Computed values

r2SCAN gives Pd2CuAu2 (C2/m) a stiffness coefficient c11 of 231 GPa, a stiffness coefficient c12 of 137 GPa, a stiffness coefficient c13 of 138 GPa, a stiffness coefficient c22 of 216 GPa, a stiffness coefficient c23 of 148 GPa and a stiffness coefficient c33 of 214 GPa.
r2SCAN predicts that La2SnF8 (C2/m) has a stiffness coefficient c44 of 49.8 GPa, a stiffness coefficient c55 of 29.4 GPa, a stiffness coefficient c66 of 33.8 GPa, a stiffness coefficient c15 of -27.4 GPa, a stiffness coefficient c25 of 0.2 GPa and a stiffness coefficient c35 of -2.1 GPa.
r2SCAN predicts that trigonal Ti4Ge2CN (P-3m1) has a stiffness coefficient c11 of 296 GPa, a stiffness coefficient c12 of 109 GPa, a stiffness coefficient c13 of 110 GPa, a stiffness coefficient c33 of 332 GPa, a stiffness coefficient c44 of 134 GPa and a stiffness coefficient c14 of 0.3 GPa.
r²SCAN+rVV10 predicts that monoclinic Gd(NO3)3 (P2_1/c) has a stiffness coefficient c44 of 6.8 GPa, a stiffness coefficient c55 of 10.9 GPa, a stiffness coefficient c66 of 13.8 GPa, a stiffness coefficient c15 of -4.0 GPa, a stiffness coefficient c25 of -3.9 GPa and a stiffness coefficient c35 of -5.3 GPa.
r²SCAN+U+rVV10 predicts that Co2(TeO3)Cl2 (P21/m) has a stiffness coefficient c44 of 9.8 GPa, a stiffness coefficient c55 of 33.7 GPa, a stiffness coefficient c66 of 30.2 GPa, a stiffness coefficient c15 of 2.2 GPa, a stiffness coefficient c25 of -3.8 GPa and a stiffness coefficient c35 of 7.8 GPa.
r2SCAN predicts that tetragonal Ti5VPt2 (P-4m2) has a stiffness coefficient c11 of 295 GPa, a stiffness coefficient c12 of 110 GPa, a stiffness coefficient c13 of 99.1 GPa, a stiffness coefficient c33 of 262 GPa, a stiffness coefficient c44 of 68.2 GPa and a stiffness coefficient c66 of 70.7 GPa.
r2SCAN predicts that monoclinic Pd5Si (Cm) has a stiffness coefficient c44 of 66.9 GPa, a stiffness coefficient c55 of 34.1 GPa, a stiffness coefficient c66 of 30.0 GPa, a stiffness coefficient c15 of 33.5 GPa, a stiffness coefficient c25 of 14.0 GPa and a stiffness coefficient c35 of -12.5 GPa.
r2SCAN gives tetragonal YPd9Al2 (P4/mmm) a stiffness coefficient c11 of 197 GPa, a stiffness coefficient c12 of 141 GPa, a stiffness coefficient c13 of 147 GPa, a stiffness coefficient c33 of 201 GPa, a stiffness coefficient c44 of 81.8 GPa and a stiffness coefficient c66 of 70.5 GPa.
r²SCAN+U predicts that monoclinic BaNi3FeO8 (C2/m) has a stiffness coefficient c44 of 16.0 GPa, a stiffness coefficient c55 of 20.5 GPa, a stiffness coefficient c66 of 77.1 GPa, a stiffness coefficient c15 of 8.2 GPa, a stiffness coefficient c25 of -8.7 GPa and a stiffness coefficient c35 of 1.3 GPa.
r2SCAN gives monoclinic Sr2YTaO6 (strontium yttrium tantalate) (C2/m) a stiffness coefficient c44 of 69.1 GPa, a stiffness coefficient c55 of 89.2 GPa, a stiffness coefficient c66 of 55.4 GPa, a stiffness coefficient c15 of 7.0 GPa, a stiffness coefficient c25 of -17.5 GPa and a stiffness coefficient c35 of -20.9 GPa.
r²SCAN+rVV10 gives monoclinic C18H18O6Zn (C2) a stiffness coefficient c11 of 37.2 GPa, a stiffness coefficient c12 of 14.8 GPa, a stiffness coefficient c13 of 6.9 GPa, a stiffness coefficient c22 of 27.2 GPa, a stiffness coefficient c23 of 11.0 GPa and a stiffness coefficient c33 of 17.3 GPa.
r2SCAN gives monoclinic La4Ni2InGe4 (C2/m) a stiffness coefficient c44 of 51.8 GPa, a stiffness coefficient c55 of 27.8 GPa, a stiffness coefficient c66 of 55.8 GPa, a stiffness coefficient c15 of -12.9 GPa, a stiffness coefficient c25 of 7.5 GPa and a stiffness coefficient c35 of 5.0 GPa.